Computed values

According to RPBE, the Ir2Al9(001) surface (P21/c) (d_slab = 4.4 Å) (remark: doubtful: it includes the strain energy of another functional's geometry) has a surface energy of 1.49 J/m².

At the PBE level, the (001) surface of galena (lead monosulfide) (d_slab = 11.8 Å) (remark: doubtful: it includes the strain energy of another functional's geometry) shows a surface energy of 0.17 J/m².